Calculated properties

Calculations on MoCoGe (space group Pnma) with DFT-r2SCAN yield a formation energy of -0.08 eV per atom.

With DFT-r2SCAN, we obtain for tetragonal niobium chromium iron boride (Nb4CrFeB4) (space group No. 83) (remark: doubtful: it includes the strain energy of another functional's geometry) a formation energy of -0.65 eV per atom.